α-cristobalite SiO2, (001)-oriented surface, 10.7 Å thick film; SevenNet-l3i5 (machine-learned potential); surface energy σ: 1.90 J/m2 [lab value: SiO2 (phase not stated): mean surface energy = 0.2577 J/m² (powder, filler surface in air, sum of dispersion and polar components, gravimetric wetting measurement)]
InAuNiSn (P3m1), (11-20)-oriented surface, 6.2 Å thick film; PET-OMat-S (machine-learned potential); surface energy σ: 0.79 J/m2
LiCuIn4 (I422), (100)-oriented surface, 6.7 Å thick film; MACE-MPA-0 (machine-learned potential); surface energy σ: 0.48 J/m2
L1₁-ordered PtCu, (10-10)-oriented surface, 3.9 Å thick film; DFT (r2SCAN) (remark: doubtful: it includes the strain energy of another functional's geometry); surface energy σ: 1.93 J/m2